Calculated properties

compound & symmetry & method & remark & calculated bandgap [eV] \\
\hline
MgGa2HfO6 & R3 & r2SCANh+SOC & - & 5.26 \\
AgSSb & No. 12 & HSEsol & doubtful: this method may have relaxed the cell to another structure than the given one & 0.52 \\